crystal	space group	case	method	remark	result
TaNS	#166	-	optPBE-vdW	-	hole effective mass (harmonic mean over directions) 2.636 m_e
potassium palladium(II) chloride (K₂PdCl₄)	#123	-	DFT-PBEsol	-	conduction-band effective mass 0.97 m_e
gallium vanadate (GaVO₄)	#13	-	DFT-PBEsol	without LO-TO splitting	highest optical phonon frequency at Γ 816 cm⁻¹
Ta₂WGe₂Si₄	#21	-	BLYP	-	electronic density of states near the Fermi level (within about 0.2 eV) 0.218 states/eV per atom
TiCo₄Pt	#216	-	EAM (force field)	without LO-TO splitting	highest optical phonon frequency at Γ 446 cm⁻¹
PdAlTe₄	#12	-	r2SCAN+SOC	-	electronic density of states near the Fermi level (within about 0.2 eV) 0.419 states/eV per atom
Nb₃Rh	#223	-2% (111) biaxial strain	MACE-MPA-0 (machine-learned potential)	without LO-TO splitting	highest optical phonon frequency at Γ 267 cm⁻¹
TaTiN2	P321	on the lattice of TaMoN2	DFT-HSE06	-	computed band gap Eg 0.00 eV
Ni₄MgSb	#12	in the unit cell of Ni₄ZnSb	DFT (LDA)	-	electronic density of states near the Fermi level (within about 0.2 eV) 0.641 states/eV per atom
LiTaIrAl	#216	+4.5% biaxial strain in (001), no Poisson relaxation	r2SCANh	-	computed minimum direct band gap 1.921 eV
silver dicyanamide (AgC₂N₃)	#62	-	DFT-HSE06	-	computed band gap Eg 4.87 eV
purple plague (AuAl₂)	#225	-1.5% biaxial strain in (111), no Poisson relaxation	DFT-HSE06	-	lowest zone-center optical phonon frequency (negative if imaginary) 241.5 cm⁻¹